Calculations on the reaction N-H* + Ru(EtCp)2 → N-Ru(EtCp)* + EtCpH (Ru(EtCp)2 = bis(ethylcyclopentadienyl)ruthenium) at a full inhibitor layer of dichlorodimethylsilane (bound by SiMe2Cl2 + H* → SiC2H6Cl* + HCl; 2.6 per nm²) on a-Si3N4 surface bearing 4.3 NH2 groups and 4.3 NH groups per nm² (lateral cell area 1.16 nm², under 10 Pa of gas) with transition-state theory on ωB97M-V//r2SCAN+rVV10 (remark: not checked against measurements; a higher saddle may lie on the way; an unconfirmed saddle; its edge-sharing tetrahedra may be unusually reactive; one patch of a glass that a learned potential made; the slab has a lower form; with estimated vibrations) yield an Arrhenius activation energy referenced to the adsorbed state at 250 °C of 4.43 eV, a log10(k/s⁻¹) from the adsorbed state at 250 °C of -29.8, a log kb (base 10, backward reaction, s⁻¹) at 250 °C of 9.8 and a log10 of the reaction probability per surface collision at 250 °C of -39.9.